At the B2GP-PLYP-D3(BJ)//ωB97X-D3(BJ) level, the gas-phase dissociative electron attachment e⁻ + WEtCl5 → WCl5 + C2H5⁻ (remark: not checked against measurements) shows a 0 K thermochemical threshold energy of 1.43 eV.
According to HSE06 hybrid DFT, tungsten on the carbon site (W_C) in 4H-silicon carbide (P6₃mc, #186) (Wyckoff 2b site, 4-fold coordinated by Si, mean neighbour distance 1.88 Å) (remark: spin-orbit coupling matters here, and is left out; less sure for a partly filled d or f shell; the host's gap may be too narrow) has a triple donor level (3+/2+) above E_v of 0.62 eV, a triple donor level (3+/2+) below E_c of 2.52 eV, a double donor level (2+/+) above E_v of 1.25 eV, a double donor level (2+/+) below E_c of 1.89 eV, a donor level (+/0) above E_v of 1.75 eV and a donor level (+/0) below E_c of 1.39 eV. In experiments on SiC (4H, P63mc), the defect level below the conduction band is 1.45 eV (for W, deep donor (+/0), approximate optical photoionization threshold, photo-induced absorption threshold).
According to r²SCAN on r²SCAN+rVV10 geometries, the reaction Si-C + NH3 → Si-NH2 + H-C of one molecule with one Si-C bond in Si₄₂C₁₀O₆₄ model of amorphous silicon oxycarbide containing 9 at.% carbon and no hydrogen (at one 1.96 Å bond picked for a low product, with the attacked Si bonded to 3 O and 1 C, and the leaving C to 4 Si at angles of 105°, 106° and 127° to the bond) (remark: barely checked against measurements; the glass is a bond-switching model; other bonds change too; probably about 0.2 eV too low, to judge by coupled cluster on molecules; the highest of 3 saddles; includes the molecule's move from another atom, where it may react more easily; a higher saddle may lie on the way) has an activation energy E_a from the lowest-energy pre-reaction state at the bond of 2.16 eV.
According to ωB97M(2)//PBE0-D3(BJ), the gas-phase reaction Pb(OiPr)2 → Pb(OH)(OiPr) + propene (remark: not checked against measurements) has a ΔH‡ (298 K), one step of 254.5 kJ mol⁻¹.
According to r²SCAN molecular dynamics, the recoil ejection of Cl from the surface of H-passivated Si₀.₅Ge₀.₅(100)-2×1 (one H on every dimer atom) after an uptake of 1.6 HCl/nm² (outermost Cl coordinated to 1 Si of the surface, kicked straight out along the normal, lateral cell area 1.22 nm², 0 K) (remark: not checked against measurements) has a minimum recoil energy for ejection of 4.83 eV and a threshold recoil energy / frozen-atom removal energy of 1.17.
At the r²SCAN+rVV10 level, the reaction MoF6 → MoF5* + F* at a full inhibitor layer of trimethoxy(propyl)silane (bound by Si(nPr)(OMe)3 + H* → SiC5H13O2* + CH4O; 2.8 per nm²), less one molecule per cell, on a-SiO₂ with an OH site density of 4.1 sites/nm² (1.45 nm² surface unit cell) (remark: not checked against measurements; an unconfirmed saddle; one patch of a glass that a learned potential made; the slab has a lower form) shows a transition-state level, with the zero of energy at the separated reactants of 0.16 eV and an activation energy E_a referenced to the adsorbed state of 0.74 eV.
At the HSE06 hybrid DFT level, SrNiGe₂ (Cmcm, #63) (after r2SCAN structural relaxation, unit cell with c < a < b) shows a Sharvin conductance per unit area through the (001) plane of 0.639 ×10¹⁵ S/m², a Sharvin conductance per unit area through the (100) plane of 0.516 ×10¹⁵ S/m², a Sharvin conductance per unit area through the (010) plane of 0.389 ×10¹⁵ S/m², a Sharvin conductance per unit area through the (110) plane of 0.515 ×10¹⁵ S/m², a Sharvin conductance per unit area through the (101) plane of 0.567 ×10¹⁵ S/m² and a Sharvin conductance per unit area through the (011) plane of 0.630 ×10¹⁵ S/m².
According to r²SCAN+rVV10, the etch step *Zn + *SH + HBr(g) → *Zn-Br + H2S(g) (HBr turning SH into H2S) on zinc-blende ZnS(110), with one H2S for each top Zn, a third of them split into SH and H (1.22 nm² cell) (remark: the reference surface relaxed to a lower form) has a Zn-Br distance in the product between the atoms that were meant to bond of 4.55 Å.